Simulation summary

CH4CsN3 (Pnma) by r2SCAN+rVV10 => nearest neighbours (N–H) 1.02 Å, nearest neighbours (C–N) 1.34 Å, nearest neighbours (Cs–C) 3.22 Å
Sc5As4S (I4/m) by r2SCAN meta-GGA => nearest neighbours (Sc–As) 2.70 Å, nearest neighbours (Sc–S) 2.71 Å
MnSc2UO8 (Cmmm) by r2SCAN+U => nearest neighbours (Mn–O) 1.90 Å, nearest neighbours (U–O) 2.02 Å, nearest neighbours (Sc–O) 2.03 Å
CuIr2O6 (P321) by r2SCAN+U => nearest neighbours (Ir–O) 1.95 Å, nearest neighbours (Cu–O) 1.96 Å
In2GaCrCl6 (R-3) by r2SCAN+U+rVV10 => nearest neighbours (Cr–Cl) 2.36 Å, nearest neighbours (Ga–Cl) 2.91 Å, nearest neighbours (In–Cl) 3.12 Å
Ba2CuHfS5 (Cmc2_1) by r2SCAN+rVV10 => nearest neighbours (Cu–S) 2.21 Å, nearest neighbours (Hf–S) 2.47 Å, nearest neighbours (Ba–S) 3.04 Å
Fr2NaGdCl6 (Fm-3m) by r2SCAN+rVV10 => nearest neighbours (Gd–Cl) 2.65 Å, nearest neighbours (Na–Cl) 2.72 Å, nearest neighbours (Fr–Cl) 3.80 Å
Ba2SrCu3O6 (P4/mmm) by r2SCAN+U => nearest neighbours (Cu–O) 1.77 Å, nearest neighbours (Sr–O) 2.59 Å, nearest neighbours (Ba–O) 2.77 Å
NaCu3O2 (Ibam) by r2SCAN meta-GGA => nearest neighbours (Cu–O) 1.85 Å, nearest neighbours (Na–O) 2.28 Å
Ca2Co2Sn2C (C2/m) by r2SCAN meta-GGA => nearest neighbours (Co–C) 1.72 Å, nearest neighbours (Co–Sn) 2.52 Å, nearest neighbours (Ca–C) 2.72 Å
RbPdPaTe3 (Cmcm) by r2SCAN+rVV10 => nearest neighbours (Pd–Te) 2.69 Å, nearest neighbours (Pa–Te) 2.98 Å, nearest neighbours (Rb–Te) 3.61 Å
Na3Pa2ZrSe6 (C2/m) by r2SCAN meta-GGA => nearest neighbours (Zr–Se) 2.80 Å, nearest neighbours (Pa–Se) 2.87 Å, nearest neighbours (Na–Se) 2.95 Å